According to DD-PBE0 on HSE06 geometries, a complex of a tungsten atom occupying an indium lattice site and a gallium monovacancy in InGaZnO4 (IGZO) (space group P2/m, monoclinic) (Ga and Zn ordered in rows, charge -1, spin 1/2, on the In site with 6 O at a mean 2.19 Å, about C1 symmetry, nucleus: Zn with 4 O at 1.96 to 2.01 Å, 3.62 Å from the atom with the most spin) (remark: sensitive to the k-mesh) has a quadrupole coupling eQVzz/h of ⁶⁷Zn of 6.98 MHz and a net spin on the atom (in its Voronoi cell) of 0.002 electrons.
At the DD-PBE0 on HSE06 geometries level, a complex of an iron atom occupying a gallium lattice site and a zinc atom occupying a gallium lattice site in beta-gallium(III) oxide (space group C2/m, monoclinic) (charge +2, spin 3, on the Ga site with 4 O at a mean 1.84 Å and the Ga site with 6 O at a mean 2.00 Å, about C1 symmetry, nucleus: Zn with 4 O at 1.89 to 2.00 Å, part of the defect, 3.3 Å from the atom with the most spin) (remark: the ground state is unsure) shows a quadrupole coupling eQVzz/h of ⁶⁷Zn of -23.5 MHz and a net spin on the atom (in its Voronoi cell) of 0.007 electrons.
According to PBEsol on HSE06 geometries, a complex of a silver atom occupying a zinc lattice site and a nitrogen atom occupying an oxygen lattice site in zincite (zinc oxide) (charge +3, spin 1/2, about Cs symmetry, nucleus: Zn with 4 O at 1.91 to 2.00 Å, 4.39 Å from the atom with the most spin, mean of 2 alike) has a quadrupole coupling eQVzz/h of ⁶⁷Zn of -13.9 MHz and a net spin on the atom (in its Voronoi cell) of -0.001 electrons.